First-principles data

PBEsol ΔSCF on HSE06 geometries gives a Hf atom (bonded to 5 O at 2.04 to 2.40 Å and 1 N at 2.04 Å; bonded to the added N; 2.4 Å into the amorphous HfO2 from the interface) at an O vacancy with added N (charge -1; 1.0 Å into the amorphous HfO2 from the interface) in a stack of amorphous HfO2 film on amorphous InGa3Zn2O8 (remark: atoms' shifts narrowly missed their lab check; one small model of the interface; the frozen core made Hf's shifts 21% too large in test molecules) a ΔBE(Hf 4f) vs. the interior mean of defect-free amorphous HfO2 of -0.60 eV, an initial-state component of the Hf 4f binding-energy shift, referenced to the average peak position inside the pristine a-HfO2 of -0.49 eV and a final-state relaxation component of the hafnium 4f photoemission shift from the average line inside the amorphous HfO2 before the defect is introduced of -0.11 eV.

HSE06 ΔSCF gives a Hf atom (bonded to 5 O at 1.95 to 2.12 Å; 2.1 Å from the defect's centre; 1.7 Å into the monoclinic HfO2 from the interface) at an O vacancy (charge +2; 0.8 Å into the monoclinic HfO2 from the interface) in a stack of m-phase HfO2(001) on an amorphous SiO2 layer (remark: atoms' shifts narrowly missed their lab check; one small model of the interface; the frozen core made Hf's shifts 21% too large in test molecules; not converged with the cell's size) a defect-induced shift in the Hf 4f binding energy of the same atom of 1.55 eV.

HSE06 ΔSCF on r2SCAN geometries gives Hf on Al's site next to Zr on Al's site in alpha-Al2O3 (R-3c) (charge -2, atom: Hf with 6 O at 2.08 to 2.24 Å and 1 Zr at 2.52 Å, part of the defect) (remark: such values missed their lab check, which had only other elements; the frozen core may make Hf's shifts 10 to 20% too large) a ΔEB(Hf 4f) relative to Hf_Al (q = +1) of -5.69 eV.